DFT results

At the r²SCAN+rVV10 level, ZrCl4/fluorinated m-HfO2(-111) (18.3 F nm⁻²) (adsorbed as the whole molecule, 0.76 per square nanometre) (remark: partly dissociated, with a bond stretched by over 18%; the surface is metastable, as it has a lower form) shows a total Bader charge summed over the adsorbate atoms, net of nuclear charge of 0.15 e and a change in vacuum level on adsorption of 0.46 eV.
At the rev-vdW-DF2 level, Si-terminated TiSi(210) (lattice constants b < c < a) with adsorbed SiBr2I (remark: some starts fell apart, so it may be short-lived) shows a q_Bader(ads) of -0.72 e, a work function change upon adsorption at one adsorbate per 0.97 nm² of 0.43 eV and a top harmonic vibrational frequency of the adsorbed species of 385 cm-1.